Simulation summary

At the r2SCAN with spin–orbit coupling level, MoCrIr6 [P-6m2] shows a μ_orb of Mo (spins ∥ c) of -0.003 μ_B and an orbital magnetic moment of molybdenum with spins along the a axis of -0.001 μ_B.